DFT results

Compound & Space group & System & Theory & Remark & Result & expt. \\
\hline
Cr$_{4}$BiLiO$_{8}$ & I-4m2, No. 119 & - & GGA-PBEsol & - & heat of formation -1.86 eV per atom & - \\
rock-salt LaSb & Fm-3m & - & GGA-PBEsol & - & DOS near E$_{F}$ (about ±0.2 eV) 0.150 states/eV per atom; mean Fermi velocity ⟨v$_{F}$⟩ 5.170 10⁵ m/s & - \\
Co$_{5}$Li$_{5}$B$_{2}$ & F-43m, No. 216 & - & GGA-PBE & - & mean atomic volume 10.6 Å3/atom & - \\
Sn$_{4}$Se$_{3}$STe$_{4}$ & - & freestanding sheet, biaxial strain ε$_{∥}$ = +2% & GGA-PBE & - & mean normal membrane stress (tension positive) 1.099 N/m & - \\
AcH$_{2}$ & Fm-3m, No. 225 & - & SevenNet-l3i5 (machine-learned potential) & - & minimum optical phonon frequency ω$_{min}$ at the Γ point (imaginary modes negative) 703.7 cm-1 & - \\
cubic AlLaO$_{3}$ & - & +3.38% [001]/[110] shear strain & GGA-PBEsol & without LO-TO splitting & highest phonon wavenumber at q = 0 (without LO–TO splitting) 692 cm-1 & - \\
VCuLa$_{2}$O$_{6}$ & P4/mmm, No. 123 & - & GGA-PBEsol & - & heat of formation -2.65 eV per atom & - \\
Ni$_{3}$Zr$_{3}$Sb$_{4}$ & I-43d, No. 220 & at 2.5 gigapascals & PET-OMAD-S (machine-learned potential) & without LO-TO splitting & highest phonon wavenumber at q = 0 (without LO–TO splitting) 288 cm-1 & - \\
Ga$_{3}$In$_{2}$N$_{5}$ & C2, No. 5 & - & GGA-PBEsol & - & a 10.41 Å; unit cell dimension b 4.699 Å; lattice parameter c 7.374 Å; ρ 6.566 g/cc; nearest-neighbor distance averaged over all atoms 1.990 Å; angle β between the conventional lattice vectors a and c 134.5 degrees & - \\
α-Al & - & uniaxial [111] strain of +1% & GGA-PBEsol & - & DOS near E$_{F}$ (about ±0.2 eV) 0.393 states/eV per atom; mean Fermi velocity ⟨v$_{F}$⟩ 15.02 10⁵ m/s; elastic strain energy 0.085 meV/atom; stress along the uniaxial loading direction (positive for tension) 0.730 GPa & - \\
AlSn & P6$_{3}$/mmc, No. 194 & - & WC & - & mean atomic volume 28.2 Å3/atom & - \\
AgNa2N & P4/mmm & - & GGA-PBEsol & - & mean atomic volume 23.3 Å3/atom & - \\
HgLi$_{3}$ & Fm-3m, No. 225 & - & GGA-PBEsol & - & a 6.490 Å; ρ 5.379 g/cc; nearest-neighbor distance averaged over all atoms 2.810 Å; minimum first-shell distance around Hg 2.810 Å; distance from Hg to its farthest first-shell neighbor 2.810 Å & a = 6.597 Å (BiF3 type) \\
Ta$_{5}$ZrC$_{6}$ & P-3m1, No. 164 & - & PET-OMat-S (machine-learned potential) & - & heat of formation -0.70 eV per atom & - \\
chalcostibite CuSbS$_{2}$ & - & +1.6% isotropic strain within the (001) plane & GGA-PBE & - & directional harmonic mean hole mass ⟨1/m$_{h}$*⟩⁻¹ 2.078 m0; elastic strain energy 2.735 meV/atom; mean in-plane stress (negative in compression) 1.343 GPa & - \\
Mn$_{11}$WSc & Cm, No. 8 & - & GGA-PBE & - & heat of formation -0.01 eV per atom & - \\